Calculations on Ga2BAs3 (P3m1) with DFT-r2SCAN yield a lowest ω_opt(Γ) (< 0 if imaginary) of 61.08 cm-1, an isotropic average of the lattice thermal conductivity tensor at 300 K of 25.56 W m-1 K-1, a κL (⊥ c, 300 K) of 25.42 W m-1 K-1, a lattice thermal conductivity in the c direction at 300 K of 25.84 W m-1 K-1 and a direction-averaged lattice contribution to the thermal conductivity at 300 K with every element isotopically pure of 26.18 W m-1 K-1.